Computed values

Calculations on a $\mathrm{W_{i}}$ center in wurtzite GaN (charge +1, spin 1/2, about Cs symmetry, nucleus: Ga with 4 N at 1.89 to 1.98 Å and 1 W at 2.57 Å, 2.57 Å from the atom with the most spin) with PBEsol on HSE06 geometries (remark: the isotropic part lacks core polarization) yield an isotropic ⁶⁹Ga hyperfine coupling a of -20.7 MHz and an axial ⁶⁹Ga hyperfine coupling b (A∥ = a + 2b) of 2.77 MHz.